Simulation summary

With DFT (LDA), we obtain for a neutral Mo vacancy in rutile MoO2 (space group P42/mnm) (24-atom cell) a mean density of states in a window of roughly ±0.4 eV centred on E_F of 0.629 states/eV per atom, a spin polarization around the Fermi energy of 14.78 %, a cell spin magnetic moment of 5.688 μ_B and a maximum atom-resolved spin moment of 1.228 μ_B.
With RPBE, we obtain for TaSiC2 (space group P3m1, #156) a mean density of states in a window of roughly ±0.4 eV centred on E_F of 0.252 states/eV per atom.
With DFT-r2SCAN, we obtain for the (10-10) surface plane of hexagonal close-packed Pd (9.4 Å film) a mean density of states in a window of roughly ±0.4 eV centred on E_F of 1.444 states/eV per atom.
With DFT (LDA), we obtain for a substitutional fluorine impurity at the carbon site (FC) (next to 2 Hf and 4 Ta) in TaHfC2 (space group P4/mmm, #123) (1 in 16) a mean density of states in a window of roughly ±0.4 eV centred on E_F of 0.285 states/eV per atom.
With DFT (LDA), we obtain for V substituting for Zr (next to 5 C and 1 N) in TiZrCN (space group P4mm) (12.5% V) a mean density of states in a window of roughly ±0.4 eV centred on E_F of 0.296 states/eV per atom.
With DFT-PBE, we obtain for SnKO3 (space group P4mm, #99) (remark: doubtful) a mean density of states in a window of roughly ±0.4 eV centred on E_F of 0.751 states/eV per atom.
Calculations on a substitutional strontium impurity at the barium site (SrBa) in double perovskite OsLiBa2O6 (12.5% Sr) with DFT-PBE (remark: doubtful) yield a mean density of states in a window of roughly ±0.4 eV centred on E_F of 0.402 states/eV per atom.
Calculations on a substitutional cadmium impurity at the iridium site (CdIr) in IrLaGe (space group I4_1md, #109) (1 in 10) with r2SCAN+rVV10 yield a mean density of states in a window of roughly ±0.4 eV centred on E_F of 0.613 states/eV per atom.
With DFT (LDA), we obtain for neutral antisite sulfur on the molybdenum sublattice (SMo) in TaMo2NbS8 (space group P-6m2, #187) (36-atom cell) a mean density of states in a window of roughly ±0.4 eV centred on E_F of 0.417 states/eV per atom.
With DFT-PBEsol, we obtain for Ag2CuRh (space group Cmmm, #65) a mean density of states in a window of roughly ±0.4 eV centred on E_F of 0.658 states/eV per atom, a maximum phonon frequency at Γ (simulation cell) of 245.8 cm-1, a ΔE_mix vs. Cmmm RhCu3 and Cmmm RhAg3 of 70.03 meV per atom, an isotropic shear modulus μ (Hill approximation) of 56.37 GPa, a polycrystalline Young's modulus (Hill) of 151.8 GPa and a Hill-averaged Poisson ratio of 0.346.
Calculations on a substitutional scandium impurity at the vanadium site (Sc_{V}) in a sheet of V2CO2 (1 in 8) with DFT-PBEsol yield a mean density of states in a window of roughly ±0.4 eV centred on E_F of 0.552 states/eV per atom, a spin polarization around the Fermi energy of 26.33 %, a cell spin magnetic moment of 2.637 μ_B and a maximum atom-resolved spin moment of 0.519 μ_B.
Calculations on a substitutional indium impurity at the aluminum site (InAl) (next to 2 Ag and 10 Al) in Al5Ag (space group C2/m, #12) (1 in 30) with SCAN yield a mean density of states in a window of roughly ±0.4 eV centred on E_F of 0.345 states/eV per atom.
Calculations on a neutral interstitial carbon atom (C_{i}) in Al3Cu2 (space group P-3m1, #164) (30-atom cell) with DFT-PBE yield a mean density of states in a window of roughly ±0.4 eV centred on E_F of 0.292 states/eV per atom.
With DFT (LDA), we obtain for a neutral sodium vacancy (VNa) (next to 1 Bi, 10 Na and 3 Tl) in BiTlNa6 (space group R-3m, #166) (32-atom cell) a mean density of states in a window of roughly ±0.4 eV centred on E_F of 0.414 states/eV per atom.
Calculations on neutral antisite calcium on the yttrium sublattice (CaY) (3-fold site) in Y2Ca2CAs2 (space group P-6m2, #187) (28-atom cell) with DFT-PBEsol (remark: doubtful) yield a mean density of states in a window of roughly ±0.4 eV centred on E_F of 0.221 states/eV per atom.
Calculations on TaSTe (space group F-43m) with DFT (LDA) (remark: doubtful) yield a mean density of states in a window of roughly ±0.4 eV centred on E_F of 0.644 states/eV per atom.